Simulation summary

formula & space group & method & net magnetic moment μ [μB/atom] \\
\hline
SnCuY$_3$Se$_7$ & P6$_3$ & DFT (r2SCAN) & 0.00 \\
Ir$_4$Sr$_3$Si$_4$ & I-43m & DFT (r2SCAN) & 0.00 \\